DFT results

optB88-vdW gives Cs3RbAu2P2 [Pm] (biaxial ε_∥ = -1.5%, (001) plane) a computed band gap of 0.77 eV.
BEEF-vdW gives RbMgAsBr6 [P312] a mean electron mass of 1.40 m_e.
PBEsol+DMFT gives HfV3Ga2N2 [P3m1] a largest lasting moment of a d shell in the paramagnet of 0.507 μB, a largest instantaneous moment of a d shell of 1.894 μB and a mass enhancement of the quasiparticles of 1.389.
PBEsol+D3(BJ) predicts that I2Cl [P1] has a volume of 33.7 Å³/atom.
N12 gives Mg2SeTe [P4/mmm] a mean electron mass of 0.24 m_e.
DFT-HSE06 gives NbCoPd [Imm2] (remark: doubtful) a density of states within about 0.2 eV of the Fermi level of 0.369 states/eV per atom and a mean Fermi velocity of 2.893 10⁵ m/s.
DFT-HSE06 gives Ti4CuAl5 [P-6m2] a density of states within about 0.2 eV of the Fermi level of 0.692 states/eV per atom.
DFT-r2SCAN gives KSrAs [F-43m] an energy of formation of -0.93 eV/atom.
PET-OMAD-S (machine-learned potential) predicts that In4BNP4 [Cm] has a shear modulus (Hill average) of 37.93 GPa, a Young's modulus (Hill average) of 98.48 GPa, a highest zone-centre vibration of the computed cell of 909.3 cm⁻¹, a Poisson's ratio (Hill average) of 0.298, a longitudinal speed of sound in a polycrystal of 5.102 km/s and a transverse speed of sound in a polycrystal of 2.736 km/s.
DFT-r2SCAN gives Ta5As2P3 [P-6m2] an energy of formation of -0.87 eV/atom.
DFT-HSE06 predicts that Pb2SnBr6 [R-3m] (pressure: 1 GPa) has a computed smallest direct gap of 2.922 eV.
r2SCAN+D3(BJ) predicts that RbCa2Cl5 [Immm] (remark: without LO-TO splitting) has a top optical phonon of 266 cm-1.
DFT-PBEsol gives chalcopyrite cadmium tin phosphide (+3% shear deformation between [110] and [001]) (remark: without LO-TO splitting) a top optical phonon of 340 cm-1.
DFT-r2SCAN gives L12 Fe3Ge (biaxial ε_∥ = -0.8%, (001) plane) (remark: without LO-TO splitting) a top optical phonon of 304 cm-1.
DFT-r2SCAN predicts that NaLaRuH6 [F-43m] (+6.75% shear deformation between [001] and [110]) has a static permittivity of 12.0.
DFT-HSE06 predicts that rhombohedral BiAlO3 [R3c] has an energy of formation of -2.08 eV/atom.
PET-OMAD-S (machine-learned potential) predicts that CsCl-type RuSi [Pm-3m] (-3.6% uniaxial strain along [111], other dimensions held) has a lowest optical phonon at the zone centre (negative if imaginary) of 241.6 cm⁻¹.
DFT-HSE06 predicts that BaZnAsH [P3m1] has a computed smallest direct gap of 2.005 eV and a hole mass (harmonic mean over directions) of 0.278 m_e.
GAM gives zinc tantalate [Imm2] (remark: without LO-TO splitting) a top optical phonon of 880 cm-1.
DFT (LDA) gives K2PbSnSb2 [P3m1] (on the lattice of K2PbSnAs2) (remark: without LO-TO splitting) a top optical phonon of 203 cm-1.
PET-OMat-S (machine-learned potential) predicts that spinel cadmium indate (+2% equibiaxial strain in (110), other strain components zero) has an energy relative to the unstrained cell of 9.875 meV/atom and a mean in-plane stress, positive in tension of 5.199 GPa.
SevenNet-l3i5 (machine-learned potential) gives Ta4NiCo [I422] (uniaxial [001] strain of +1.5%, laterally clamped) a lowest optical phonon at the zone centre (negative if imaginary) of 71.04 cm⁻¹.
DFT-HSE06 gives HfPdZn2 [P4/mmm] (remark: without LO-TO splitting) a top optical phonon of 193 cm-1.
MACE-MPA-0 (machine-learned potential) predicts that Cu2STe [P-4m2] has an energy of formation of -0.15 eV/atom.